| Compound | System | Functional | Remark | Result |
|---|---|---|---|---|
| GaP (gallium phosphide) | defect pair of a Mg substitutional on Ga and an O substitutional on P, charge 0, atom: Mg with 1 O at 2.10 Å and 3 P at 2.52 Å, part of the defect | r²SCAN ΔSCF | such values missed their lab check, which had only other elements; one k-point can split like atoms by about 0.3 eV; the frozen core may make Mg's shifts 10 to 20% too large | ΔE_B(Mg 2p) relative to Mg_Ga (q = -1) 1.32 eV; Mg 2p BE shift due to initial-state effects, relative to the Mg-on-Ga defect at q = -1 1.11 eV; core-hole screening contribution to the Mg 2p binding-energy shift with respect to substitutional Mg_Ga with charge -1 0.21 eV |
| gaseous Ni(Me-amd)2 | Me-amd: N,N'-dimethylacetamidinate | PW6B95-D3(BJ)//ωB97X-D3(BJ) | - | spin-state energy of the triplet with respect to the singlet 24.0 kJ/mol |
| a-InZnO (In:Zn = 1:3) | O atom (bonded to 4 Zn; 3.29 Å from the defect) at an O vacancy holding one H (charge +1; as H on metal; the missing O was bonded to 2 In and 2 Zn; nearest metals Zn at 1.9 Å, Zn at 2.2 Å, In at 2.4 Å, In at 2.4 Å and Zn at 3.1 Å) | HSE06 on r²SCAN geometries | such values missed their lab check; a learned potential made the glass | oxygen-17 quadrupolar coupling C_Q -2.58 MHz |
| ZnTe (zinc telluride) | Si substitutional on Zn, charge state 0, off-center Si resembling a vacancy-interstitial pair, defect density 1e20 cm⁻³ | HSE06 (partly with r²SCAN force constants) + T-matrix and Boltzmann transport | the same calculation in r2SCAN missed its lab check | mean phonon-defect scattering rate at 0.5 THz (mass perturbation only) 0.0080 ns⁻¹; mean phonon-defect scattering rate at 1 THz (mass perturbation only) 0.19 ns⁻¹; mean phonon-defect scattering rate at 1.5 THz (mass perturbation only) 2.4 ns⁻¹; mean phonon-defect scattering rate at 2 THz (mass perturbation only) 10 ns⁻¹ |
| product complex of the gas-phase abstraction Ru(CH2CHCH2)2(cod) + CH3 → Ru(cyclo[CH2CH2CHCHCH2CHCHCH])(CH2CHCH2)2 + CH4 | doublet; cod: 1,5-cyclooctadiene | PBE0-D3(BJ)//ωB97X-D3(BJ) | not checked against measurements | relative enthalpy ΔH at 298 K (isolated reactants taken as zero) -64.3 kJ/mol |
| cyclo[C(CH₃)CH₂CH₂CH₂CH₂] species on the Al-terminated (110) face of D0₂₃-ZrAl₃ | - | rev-vdW-DF2 | - | Bader charge on the adsorbate (net) -0.76 e; ΔΦ upon adsorption (1 adsorbate per 1.47 nm²) -0.02 eV; wavenumber of the stiffest harmonic adsorbate mode 2992 1/cm |
| amorphous Ga-Zn oxide (Ga:Zn = 2:1) | O atom (neighbours Ga at 1.80 Å (which has 4 O), Ga at 1.85 Å (4 O), Zn at 2.00 Å (4 O); 3.36 Å from the defect) at an O vacancy (charge +2; the missing O was bonded to 2 Ga and 1 Zn; nearest metals Zn at 2.6 Å, Ga at 2.9 Å, Ga at 3.0 Å, Ga at 3.1 Å and Ga at 3.2 Å), 1 eV broadening, energy scale calibrated to ZnO's measured peak | r²SCAN with half a core hole | not checked against measurements; a learned potential made the glass | O K-edge absorption cross section at the 1st of 2 peaks 1.19 Mb; cross section at the 2nd of 2 maxima in the O K-edge NEXAFS 0.89 Mb |
| 0.9 O/nm² adsorbed on the initially bare 4H-SiC (11-20) surface | removal of one surface atom as SiO(g), 1.07 nm² supercell | rev-vdW-DF2//r²SCAN+rVV10 | not checked against measurements; a rebuilt layer, which a real surface needn't reach; an upper bound; this coverage is unstable against its neighbours, or a lower structure was missed | removal energy at the easiest site found, with any ligands taken from the surface 4.85 eV |
| CH₃CH₂OH* → CH₂CH₂OH* + H* on Ir(111) with 2.5 Me-amd per nm² | 1.61 nm² cell, Me-amd: N,N'-dimethylacetamidinate | rev-vdW-DF2 | - | C-H bond length in the transition state (breaking bond) 1.48 Å; TS imaginary mode frequency with a frozen slab (absolute value) 813 1/cm; net charge on the adsorbate at the saddle point (Bader partitioning) -0.08 e; zero-point energy contribution to the forward activation barrier -0.16 eV |
| the reaction Al(C2H5)2(Cp)* → Al(C2H5)2* + (Cp)* on Al/Cu-terminated θ-CuAl2(101) | - | RPBE//rev-vdW-DF2 | this method puts whole depositions too far uphill | energy of reaction with all species adsorbed separately -0.18 eV |
| amorphous indium gallium zinc oxide with an atomic ratio of In:Ga:Zn = 2:1:2 | O atom (bonded to 1 In, 1 Ga and 1 Zn; 3.71 Å from the defect) at interstitial H (charge -1; as a hydroxyl; nearest metals Zn at 2.3 Å, Zn at 2.4 Å, In at 2.4 Å, Zn at 2.5 Å and Ga at 3.3 Å) | HSE06 on r²SCAN geometries | such values missed their lab check; a learned potential made the glass; it may ionize in a larger cell; metals trap two of the electrons, and in HSE06 such forms are almost never as stable as charge +1 | oxygen-17 quadrupolar coupling C_Q 5.92 MHz |
| threefold-coordinated Ga atom with one dangling bond and three N neighbours, near the interface between SiO₂ and the polar faces of Al₀.₂₅Ga₀.₇₅N | 0.6 Å into the Al0.25Ga0.75N from interface 1, the metal face, (0001), of Al0.25Ga0.75N against SiO2, total charge 0, reaction: among the atoms of Ga-Cl + H2O, a step that breaks Al-Cl and forms Al-O | HSE | one path at one site in one model; not checked against measurements | E_FS relative to isolated neutral passivated site + H₂O(g) -1.31 eV |
| gaseous Co(allyl)(CO)3 | name: (allyl)tricarbonylcobalt | G0W0@ωB97X-D3(BJ)//ωB97X-D3(BJ) | not checked against measurements | binding energy of occupied level 7, counted from the highest, with levels of like energy grouped 13.4 eV; binding energy of occupied level 8, counted from the highest, with levels of like energy grouped 13.7 eV; binding energy of occupied level 9, counted from the highest, with levels of like energy grouped 14.7 eV; binding energy of occupied level 10, counted from the highest, with levels of like energy grouped 14.8 eV; binding energy of occupied level 11, counted from the highest, with levels of like energy grouped 14.9 eV; binding energy of occupied level 12, counted from the highest, with levels of like energy grouped 15.8 eV |
| gaseous AlH2F | name: fluorodihydridoaluminium | binary-encounter-Bethe (BEB) theory on Hartree-Fock orbitals with an ωB97M-V threshold | this method missed its lab check | peak electron-impact TICS 4.41 Å² |
| beta-gallium oxide | defect pair of an Al substitutional on Ga and a Hf substitutional on Ga, charge +1, on the Ga site with 6 O at 1.94 to 2.07 Å, atom: Hf with 6 O at 2.01 to 2.16 Å, part of the defect | r²SCAN | - | ground-state partial charge on hafnium from Bader analysis 2.65 e |
| hydrogen-terminated silicon (100)-(2×1) with one hydrogen atom at each end of every dimer | gain peak (mostly the symmetric C-H stretch of CH3 bonded to N) in the infrared difference spectrum (after less before, reacting groups only, field normal to the surface, 20 cm-1 line width) of the step Si-H* + Hf(NEtMe)4 → Si-NEtMe* + HfH(NEtMe)3, 1.2 nm² surface cell | r²SCAN+rVV10 | not checked against measurements; the product may have lower forms | increase in infrared intensity per cell (equivalent single line of the same height) 19 km/mol |